AlMe3 adsorbed on fluorinated anatase TiO2(101), with 5.2 terminal F and 5.2 bridging F per nm², coverage 0.86 per nm², intact
functional: r²SCAN+rVV10
remark: the gap nearly closes, so it's sensitive to the cell and method; at best metastable, as a reacted form is lower in r2SCAN+rVV10
shortest bond from adsorbate Al to surface F: 1.76 Å
largest adsorption-induced change in Al-C bond length: 0.335 Å
largest adsorption-induced change in C-H bond length: -0.011 Å

AlMe3 adsorbed on β-Si3N4(0001) with 6.0 F and 6.0 NH per nm², molecularly adsorbed at 0.67 per nm²
functional: r²SCAN+rVV10
remark: at best metastable, as a reacted form is lower in r2SCAN+rVV10
shortest bond from adsorbate Al to surface F: 2.06 Å
largest adsorption-induced change in Al-C bond length: 0.011 Å

AlMe3 adsorbed on AlN(10-10), with one F on each top Al and one H on each top N, molecularly adsorbed at 1.08 per nm²
functional: r²SCAN+rVV10
shortest bond from adsorbate Al to surface F: 2.02 Å
largest adsorption-induced change in Al-C bond length: 0.023 Å

AlMe3 adsorbed on GaN(10-10), with one F on each top Ga and one H on each top N, molecularly adsorbed at 1.01 per nm²
functional: r²SCAN+rVV10
remark: at best metastable, as a reacted form is lower in r2SCAN+rVV10
shortest bond from adsorbate Al to surface F: 1.96 Å
largest adsorption-induced change in Al-C bond length: 0.030 Å

AlCl3 adsorbed on F-terminated Si(111), with one F on each top Si atom, molecularly adsorbed at 0.87 per nm²
functional: r²SCAN+rVV10
remark: an idealized termination
shortest bond from adsorbate Al to surface F: 1.98 Å
largest adsorption-induced change in Al-Cl bond length: 0.021 Å

AlCl3 adsorbed on TiN(111), with a full layer of F in the places of the next N, coverage 1.08 per nm², intact
functional: vdW-DF2
remark: an idealized termination; at best metastable, as a reacted form is lower in r2SCAN+rVV10
shortest bond from adsorbate Al to surface F: 2.02 Å